* ordered In0.75Ga0.25Te0.125Se0.875, Hg atom occupying an In lattice site (HgIn) (site 3 of 6) in a sheet, 1 in 12: r2SCAN+D3(BJ) theoretical largest gap near E_F 1.392 eV, theoretical gap between the highest occupied and lowest unoccupied levels 0.236 eV
* LiIn2BiSe2 (lithium indium bismuth selenide) (No. 119): optB88-vdW (remark: doubtful) electronic density of states near the Fermi level (within about 0.4 eV) 0.137 states/eV per atom
* intermetallic SrAgCu, thin film exposing the (11-20) face, about 11 Å thick: r2SCAN (remark: doubtful) electronic density of states near the Fermi level (within about 0.2 eV) 0.401 states/eV per atom
* Bi3InSb2Te9 (Cm), sheet, 1 layer: r2SCAN+D3(BJ) electron effective mass m* 0.68 m0